| Compound | Case | Theory | Mean distance from N to 3 Zn neighbours (for the defect's N) [Å] | Net spin moment [μB] |
|---|---|---|---|---|
| ZnO (zinc(II) oxide) | Znᵢ–N_O center, C1 geometry, q = +1 | r²SCAN | 1.957 | 0 |